Computed values

With rev-vdW-DF2//r2SCAN+rVV10, we obtain for the reaction Si2H6(g) + H* → Si2H5* + H2(g) (exchange with a surface group; the molecule's Si atom gives one of its own H atoms to the leaving group, and takes the surface's) at a surface Si atom on H-passivated Si(001)-(2×1) (2.36 nm² surface cell) (remark: not checked against measurements) an adsorption energy prior to reaction, negative for binding of -0.35 eV, an overall reaction energy, from separated reactants to separated products of -0.36 eV, a reaction energy excluding product desorption (separated reactants to adsorbed products) of -0.41 eV and an energy needed to release the adsorbed product into the gas phase of 0.05 eV. With RPBE//r2SCAN+rVV10, we obtain for the etch step (*O)3Si(CH3) + HF(g) → (*O)3SiF + CH4(g) (HF replacing CH3) on amorphous SiO2 with 4.1 Si-CH3 per nm² (one Si at the site coordinated before the step to O at 1.62, 1.64 and 1.67 Å and C at 1.85 Å, 1.45 nm² simulation cell) (remark: not checked against measurements; one patch of a glass that a learned potential made; one site of one small amorphous model) a pre-reaction adsorption energy, negative for a bound state of -0.19 eV.